DFT results

When random vacancies on the Si sublattice of palladium silicide (P-62m) (12.2 per 100 lattice sites, or 37% of the Si sites) is calculated with GGA-PBEsol (remark: the lattice partly rebuilt itself on relaxing; a cell changed shape, which a film might not allow), the typical nearest-neighbour Si–Si separation is 3.49 angstrom, the typical nearest-neighbor distance from Si to Pd is 2.34 angstrom and the typical nearest-neighbour Pd–Pd separation is 2.69 angstrom. When random substitution of rhodium by silicon in Rh2Si (Pnma) (6.2 per 100 lattice sites, or 9% of the Rh sites) is calculated with GGA-PBEsol (remark: the perfect host distorts too), the typical nearest-neighbour Si–Si separation is 2.70 angstrom, the typical nearest-neighbor distance from Si to Rh is 2.37 angstrom and the typical nearest-neighbour Rh–Rh separation is 2.74 angstrom.